Calculated properties

crystal, space group, theory, permittivity at 633 nm (ε1), permittivity at 633 nm (ε2)
Ba2AuIn5, Cmcm, r²SCAN, -3.5, 22
Ag5SnSe5, C2/m, r²SCAN, 5.2, 6.3
Mg54Ag17, Immm, r²SCAN, -26, 18
Mg3Ga, Pm-3m, r²SCAN, -30, 20
TiNi2Ga5, I4/mmm, r²SCAN, 7.2, 28
Au4GaSnSb2, I4/mmm, r²SCAN, -23, 25
PdGe4, Ccce, r²SCAN, -6.2, 36
CaYGa2, P4/mmm, r²SCAN, 2.3, 29
Ca2NiO4, I4/mmm, r2SCAN+U, 3.0, 2.7
NbPdSe5, Cmcm, r2SCAN+rVV10, 2.5, 14
Ba2Ca, R-3m, r²SCAN, -6.4, 9.6
Sc2TaNbGe2, P-4m2, r²SCAN, 3.9, 21
Ca2NiGa7, P-4m2, r²SCAN, 2.7, 30
BaAu4Al8Si, P4mm, r²SCAN, 0.45, 9.3
Ni5GeP, P4/mmm, r²SCAN, -6.3, 19
BaMgRhZn2, P4/mmm, r²SCAN, 6.2, 11
Y2Ir4ZnSi3, P-4m2, r²SCAN, 4.1, 21
TiGaAl, I41/amd, r²SCAN, 2.5, 22
Mg5Sn3, Cmmm, r²SCAN, -11, 36
Pt4Cu3Ga, P4/mmm, r²SCAN, -9.1, 22
LaPtCuSi2, I-4m2, r²SCAN, 1.4, 12
ScMgMo, P4/nmm, r²SCAN, -5.0, 23
Sc3PdAu2In3, P-62m, r²SCAN, 0.02, 30
Heusler Co2TiAl, Fm-3m, r²SCAN, 15, 20
Ba3Mg2Ag4, C2/m, r²SCAN, -11, 11
Fe3Cu, Cmmm, r²SCAN, -5.9, 17
La6RhPt5, C2/m, r²SCAN, -14, 25
Mg2Au5, C2/c, r²SCAN, -20, 10
Ti2Ta4W, P-1, r²SCAN, -3.8, 15
PdPtAu, C2/m, r²SCAN, -16, 19
ZrPtGe, Pnma, r²SCAN, 8.1, 24
MnCo2Zn, P4/mmm, r²SCAN, 2.2, 24